Crystal; Symmetry; System; Method; Density of states within about 0.4 eV of the Fermi energy [states/eV per atom]
trigonal Cu2Al3; P-3m1; cobalt dopant on a copper site, 1-in-12 replacement; MGGAC; 0.240